First-principles data

crystal  case  theory  remark  stable charge with the Fermi level at the VBM of amorphous Al2O3 [e]  stable charge with the Fermi level at the CBM of amorphous Al2O3 [e]
an O vacancy with added F near the interface of amorphous Al2O3 on amorphous SiO2  0.5 Å into the amorphous SiO2 from interface 1  HSE06  one site in one model; shallow levels aren't counted; includes a wider rearrangement of the stack  1  -1